Computed values

| formula | space group | system | theory | atomic volume [Å^3/atom] |
|---|---|---|---|---|
| Ba2FeNbO6 | P4/mmm | +1.6% biaxial strain in the (110) plane | CHGNet 0.3.0 (machine-learned potential) | 14.3 |